DFT results

- cubic HfPdSn (110)/trigonal Si$_{3}$N$_{4}$ (10$\bar{1}$0) junction: r²SCAN+rVV10 work of separation (WoS) 2.68 J/m2, closest atomic contact across the interface 2.03 Å, interfacial dipole -1.98 eV
- SrSi on 4H-SiC (000$\bar{1}$): r²SCAN with HSE06 band edges (remark: this method failed its lab check) Schottky barrier Φ$_{n}$ 2.75 eV, Schottky barrier Φ$_{p}$ 0.38 eV
- orthorhombic Ni$_{2}$Si (101)/trigonal CaMg$_{2}$N$_{2}$ (10$\bar{1}$1) junction: r²SCAN+rVV10 closest atomic contact across the interface 1.78 Å, interfacial dipole 2.69 eV
- rhombohedral CaCO$_{3}$ (0001)/cubic BAs (110) junction: r²SCAN+rVV10 work of separation (WoS) 0.92 J/m2, closest atomic contact across the interface 1.50 Å, interfacial dipole -1.66 eV